La-doped polar orthorhombic (Pca2_1) Hf0.5Zr0.5O2 with La on 6.25% of cation sites, compensating vacancies on 1.56% and uncompensated vacancies on 3.12% of the O sites, zero stress, single Hf15Zr15La2O61 SQS cell, homogeneous polarization switching with polar and spacer layers interchanged
functional: GGA-PBEsol
remark: not checked against measurements; an electronic state is unsure
reaction energy of polarization switching, E_final − E_initial, without dopant rearrangement: 44.1 meV per formula unit

clean β-Si3N4(0001) surface, F atom (bonded to Si of the surface; one of 3 alike) of reacted octafluorocyclobutane (split into C4F5 (on N and Si) and 3 × F (on Si)), adsorption density 0.67 nm⁻²
functional: PBEsol ΔSCF on r²SCAN+rVV10 geometries
remark: not checked against measurements; the surface is metastable, as it has a lower form; other products may be lower
chemical shift ΔE_b of the fluorine 1s binding energy relative to fluorine bonded to carbon in C4F8 vapour: -3.50 eV

m-zirconia, Y_Zr–Ti_Zr pair, ground-state structure at each charge state q
functional: DD-r²SCAN
remark: the pair may not be bound; the supercell may bias an open shell's anisotropy; not checked against measurements
lowest of the three principal elastic dipole components, charge -2, Fermi level pinned to the VBM (positive = lattice dilation): 3.3 eV
second-largest principal value of the elastic dipole tensor P_ij at q = -2 with the Fermi level at the valence band edge (positive sign for expansion): 4.3 eV
highest elastic dipole principal value for the defect with charge -2, Fermi level at the top of the valence band (expansion positive): 13.6 eV

a single Zn adatom on Os(0001)
functional: GGA-PBEsol
remark: the same calculation in r2SCAN+rVV10 missed its lab check on barriers
ΔE_hop, easy direction: 0.131 eV

single S atom on a pristine freestanding 1H-WSe2 monolayer, permeation TS
functional: r²SCAN+rVV10
remark: bonds of the sheet break open; the guest pulls one of the sheet's atoms from its place
E_def(sheet): 7.33 eV
total magnetic moment: 0.00 μB

pristine Ta-terminated θ-TaN (0001) surface, ordered monolayer of the thiol C12H26S (R-SH → RS* + ½ H2, R = dodecyl), surface density 5.38 molecules per nm², 2 in each cell
functional: optB88-vdW on rev-vdW-DF2 geometries
remark: not checked against measurements; the uncoated surface has a lower, rebuilt form
ΔE_rxn per molecule (vs uncoated surface + gas, negative if favourable): -3.91 eV

bare Ag(111) substrate, ordered monolayer of the sulfonic acid C4H10O3S (R-SO3H → RSO3* + ½ H2, R = butyl), surface density 3.47 molecules per nm², 1 in each cell
functional: r²SCAN+rVV10 on rev-vdW-DF2 geometries
remark: this kind of calculation missed its lab check; such changes were mostly too negative
work function shift ΔΦ on coating: -0.71 eV

Nb4N3 [#139], point defect Mn_Nb, energetically preferred site among the inequivalent ones
functional: r²SCAN
q_Bader(Mn): 1.07 e
Mn site moment, m(Mn): 3.88 μB
Ω_rel: -1.1 Å³
closest Mn-N contact: 2.19 Å

V_P + H near the Al2O3/InP(001) interface with In termination, 2.0 Å into InP from interface 1 (cation-terminated top (001) face of InP, in contact with Al2O3)
functional: r²SCAN
remark: one site in one model; one charge is only metastable; includes a wider rearrangement of the stack; its depth differs with its charge; the same calculation in HSE06 missed its lab check
trap energy E_T − E_V for the 0/-1 transition, with respect to the InP valence band: 1.14 eV
trap energy E_T − E_V for the -1/-2 transition, with respect to the InP valence band: 1.40 eV

ordered Hf0.5Zr0.5O2 [#7], Si_Hf–Si_Hf pair, polar orthorhombic phase, Hf and Zr in alternate (001) planes, charge -1, spin 1/2, about C1 symmetry, nucleus: Si with 5 O at 1.71 to 1.83 Å, part of the defect, 6.45 Å from the atom with the most spin
functional: HSE
remark: this charge is never the stable one
spin-up minus spin-down electron count in the atom's Voronoi cell: 0.000 electrons

interfacial N dangling bond backed by three Ga, with H added, in Si3N4/GaN(1-100), 0.8 Å from interface 1 on the GaN side
functional: r²SCAN
remark: one site in one model; a lower structure may be missing; not checked against measurements
energy released on binding a free H atom with the Fermi level at the bottom of the GaN conduction band: 3.42 eV

reaction 2 Ru(Me-amd)2(CO)2(g) + 3 SiH3N(CH3)2(g) → Ru2Si3(s) + 4 CH3NCCH2(g) + 3 CH3NCH2(g) + 4 HCN(g) + 4 CO(g) + 12 H2(g), Me-amd: N,N'-dimethylacetamidinate
functional: CCSD(T) with measured sublimation enthalpies and rev-vdW-DF2's formation energy of the solid
reaction enthalpy at 298 K: 14.39 eV

reactant adduct in the vapor-phase protolysis step ZrCl4 + PH3 → Zr(PH2)Cl3 + HCl, multiplicity: singlet
functional: r²SCAN-D4//ωB97X-D3(BJ)
remark: not checked against measurements
enthalpy minus the summed enthalpies of the isolated reactants, all at 298 K: -37.6 kJ mol⁻¹

amorphous In-Zn oxide (In:Zn = 2:1), Zn atom (bonded to 5 O; to 4 O without the defect; 2.69 Å from the defect) at interstitial H (charge -1; as a hydroxyl; nearest metals Zn at 2.4 Å, Zn at 2.7 Å, Zn at 2.7 Å, In at 2.8 Å and In at 2.9 Å)
functional: HSE06 on r²SCAN geometries
remark: such values missed their lab check; a learned potential made the glass; it may ionize in a larger cell; metals trap two of the electrons, and in HSE06 such forms are almost never as stable as charge +1; includes a lasting rearrangement of the glass
zinc-67 quadrupolar coupling C_Q: 9.0 MHz

In-Zn-O in the amorphous phase (In:Zn at. ratio 5:1), In atom (bonded to 5 O; to 6 O without the defect; 2.15 Å from the defect) at an O vacancy (charge 0; the missing O was bonded to 3 In and 1 Zn; nearest metals In at 2.0 Å, In at 2.2 Å, In at 2.5 Å, Zn at 3.3 Å and In at 3.5 Å)
functional: LAK on r²SCAN geometries
remark: such values missed their lab check, which had only other elements; a learned potential made the glass; it may ionize in a larger cell
¹¹⁵In C_Q: -214 MHz

clean RuAl(110), C atom (bonded to H and 2 C, and to Ru of the surface; one of 4 alike) of intact adsorbed MgCp2, adsorption density 1.00 nm⁻²
functional: PBEsol ΔSCF on r²SCAN+rVV10 geometries
remark: not checked against measurements; partly dissociated, with a bond stretched by over 18%; at best metastable, as a reacted form is lower
core-level C 1s binding-energy shift (relative to C bonded to H, 2 C and Mg in gaseous MgCp2, after adding the adsorbate-free surface's work function): -1.22 eV